Ti2Pd2Pt (Cmcm, orthorhombic) | r2SCAN | imaginary dielectric function ε2 (interband only) at 3 eV 20 | imaginary dielectric function ε2 (interband only) at 5 eV 9.9
NiRh6Ir (P4/mmm, tetragonal) | r2SCAN | average Bader charge of Ni 0.24 e | average Bader charge of Rh -0.02 e | average Bader charge of Ir -0.13 e